Mn2Fe3Al3 (space group Immm) | r²SCAN | linear strain along a (%) per 1% increase in volume 0.35 | percent change in lattice parameter b per 1% change in volume 0.36 | percent change in lattice parameter c per 1% change in volume 0.28
Zr5Pt3 (space group P63/mcm) | r²SCAN | linear strain along a (%) per 1% increase in volume 0.32 | percent change in lattice parameter c per 1% change in volume 0.36
Hg4TeSeS2 (space group I-42m) | r2SCAN+rVV10 | linear strain along a (%) per 1% increase in volume 0.33 | percent change in lattice parameter c per 1% change in volume 0.34
SrC2O4·H2O (space group P-1) | r²SCAN | linear strain along a (%) per 1% increase in volume 0.10 | percent change in lattice parameter b per 1% change in volume 0.16 | percent change in lattice parameter c per 1% change in volume 0.32
Pt2Ta (space group Cmcm) | r²SCAN | linear strain along a (%) per 1% increase in volume 0.30 | percent change in lattice parameter b per 1% change in volume 0.32 | percent change in lattice parameter c per 1% change in volume 0.38
Ga3Nb5 (space group I4/mcm) | r²SCAN | linear strain along a (%) per 1% increase in volume 0.32 | percent change in lattice parameter c per 1% change in volume 0.37
Y2GeO5 (space group C2/c) | r²SCAN | linear strain along a (%) per 1% increase in volume 0.08 | percent change in lattice parameter b per 1% change in volume 0.43 | percent change in lattice parameter c per 1% change in volume 0.44
TeF4 (space group P212121) | r2SCAN+rVV10 | linear strain along a (%) per 1% increase in volume 0.56 | percent change in lattice parameter b per 1% change in volume 0.04 | percent change in lattice parameter c per 1% change in volume 0.39
Y3Co2Ge3 (space group Cmcm) | r²SCAN | linear strain along a (%) per 1% increase in volume 0.26 | percent change in lattice parameter b per 1% change in volume 0.39 | percent change in lattice parameter c per 1% change in volume 0.34
CoMn2Sb (space group Imm2) | r²SCAN | linear strain along a (%) per 1% increase in volume 0.01 | percent change in lattice parameter b per 1% change in volume 0.25 | percent change in lattice parameter c per 1% change in volume 0.75
VTa3O8 (space group Cm) | r2SCAN+U | linear strain along a (%) per 1% increase in volume 0.50 | percent change in lattice parameter b per 1% change in volume 0.09 | percent change in lattice parameter c per 1% change in volume 0.44
Ni2Ce3B2N3 (space group I4/mmm) | r²SCAN | linear strain along a (%) per 1% increase in volume 0.34 | percent change in lattice parameter c per 1% change in volume 0.31
Nb3Si2 (space group P4/mbm) | r²SCAN | linear strain along a (%) per 1% increase in volume 0.30 | percent change in lattice parameter c per 1% change in volume 0.41
Sr3Ge2O7 (space group I4/mmm) | r²SCAN | linear strain along a (%) per 1% increase in volume 0.34 | percent change in lattice parameter c per 1% change in volume 0.31
GaCu2Ba (space group R-3m) | r²SCAN | linear strain along a (%) per 1% increase in volume 0.26 | percent change in lattice parameter c per 1% change in volume 0.48
YAl2Ge2 (space group P-3m1) | r²SCAN | linear strain along a (%) per 1% increase in volume 0.36 | percent change in lattice parameter c per 1% change in volume 0.28
V2Ba3O3S4 (space group P63) | r²SCAN | linear strain along a (%) per 1% increase in volume 0.34 | percent change in lattice parameter c per 1% change in volume 0.31
ε-Cu3Sb (space group Pmmn) | r²SCAN | linear strain along a (%) per 1% increase in volume 0.01 | percent change in lattice parameter b per 1% change in volume 0.06 | percent change in lattice parameter c per 1% change in volume 0.93
ThPt2Ge2 (space group P4/nmm) | r²SCAN (remark: In frozen waves, with the same functional and other k-points, the mode nearest to the one at 12 cm⁻¹ lies at 7i, so that frequency is doubtful) | linear strain along a (%) per 1% increase in volume 0.36 | percent change in lattice parameter c per 1% change in volume 0.28
RhScSr3O6 (space group R-3c) | r²SCAN | linear strain along a (%) per 1% increase in volume 0.36 | percent change in lattice parameter c per 1% change in volume 0.27
Fe2VSe4 (space group C2/m) | r2SCAN+rVV10 | linear strain along a (%) per 1% increase in volume 0.53 | percent change in lattice parameter b per 1% change in volume 0.20 | percent change in lattice parameter c per 1% change in volume 0.43
BaAlBO3F2 (space group P-62c) | r²SCAN | linear strain along a (%) per 1% increase in volume 0.20 | percent change in lattice parameter c per 1% change in volume 0.59
TiSrSi2O7 (space group Cmcm) | r²SCAN | linear strain along a (%) per 1% increase in volume 0.23 | percent change in lattice parameter b per 1% change in volume 0.57 | percent change in lattice parameter c per 1% change in volume 0.19
ScGe2 (space group Cmcm) | r²SCAN | linear strain along a (%) per 1% increase in volume 0.25 | percent change in lattice parameter b per 1% change in volume 0.53 | percent change in lattice parameter c per 1% change in volume 0.22
Mg3WN4 (space group Pmn21) | r²SCAN | linear strain along a (%) per 1% increase in volume 0.24 | percent change in lattice parameter b per 1% change in volume 0.25 | percent change in lattice parameter c per 1% change in volume 0.51
Ni2SbTe2 (space group P63/mmc) | r2SCAN+rVV10 | linear strain along a (%) per 1% increase in volume 0.07 | percent change in lattice parameter c per 1% change in volume 0.85
Pd2CaP2 (space group I4/mmm) | r²SCAN | linear strain along a (%) per 1% increase in volume 0.39 | percent change in lattice parameter c per 1% change in volume 0.22
RhHoSr3O6 (space group R-3c) | r²SCAN | linear strain along a (%) per 1% increase in volume 0.38 | percent change in lattice parameter c per 1% change in volume 0.24
IrLa3 (space group Pnma) | r²SCAN | linear strain along a (%) per 1% increase in volume 0.20 | percent change in lattice parameter b per 1% change in volume 0.45 | percent change in lattice parameter c per 1% change in volume 0.35
Sr4Ba3O7 (space group Immm) | r²SCAN | linear strain along a (%) per 1% increase in volume 0.33 | percent change in lattice parameter b per 1% change in volume 0.33 | percent change in lattice parameter c per 1% change in volume 0.33
Cr3Ba2As2O2 (space group I4/mmm) | r²SCAN | linear strain along a (%) per 1% increase in volume 0.21 | percent change in lattice parameter c per 1% change in volume 0.58
MgSr2As2 (space group Cmc21) | r2SCAN+rVV10 | linear strain along a (%) per 1% increase in volume 0.23 | percent change in lattice parameter b per 1% change in volume 0.31 | percent change in lattice parameter c per 1% change in volume 0.45